Compound; Symmetry; System; Method; Remark; Substitutional energy [eV]
trigonal Ge6SSe3Te2; #156; I_Te (site 2 of 2), on 1 of 6 sublattice sites; DFT-PBEsol; doubtful: it relaxed to a cell whose proportions differ from the given one's by over 8%; 0.3
trigonal Mg3Nb6O11; #164; Ge_Mg (6-fold site), on 1 of 6 sublattice sites; DFT (r2SCAN); -; 5.3
TiSn3S7Te; P3m1; Se substituting for S (site 2 of 7), 1 in 21; MS-B86bl; doubtful: it includes the strain energy of another functional's geometry; 0.1
cubic ordered Mg0.75Cd0.25Se; #215; Zn_Cd, on 1 of 8 sublattice sites; BLYP; doubtful: it includes the strain energy of another functional's geometry; 0.0
trigonal Bi2SSeCl2; #156; Sb_Bi (next to 3 Cl and 3 Se), on 1 of 8 sublattice sites; MS1; doubtful: it includes the strain energy of another functional's geometry; 0.4
tetragonal Ga2SbS4; #87; As_Sb, on 1 of 4 sublattice sites; PET-OMat-S (machine-learned potential); -; 0.5
trigonal Pd2Si; #157; Ge_Pd (4-fold site), on 1 of 18 sublattice sites; r2SCAN+SOC; -; 3.2
tetragonal Y2Zn2In; #127; Lu_Y, on 1 of 12 sublattice sites; DFT-PBEsol; -; 0.2
A15 V3Sb; #223; Pb_Sb, on 1 of 8 sublattice sites; DFT-PBEsol; -; 1.8
2H-CuAlO2; #194; Co_Al, on 1 of 8 sublattice sites; DFT (r2SCAN); -; 4.6
TaPd2; Immm; As substituting for Pd, 1 in 18; DFT-PBEsol; -; 0.6
tetragonal Mg2Rh3In; #123; Al_In, on 1 of 4 sublattice sites; WC; doubtful: it includes the strain energy of another functional's geometry; -1.2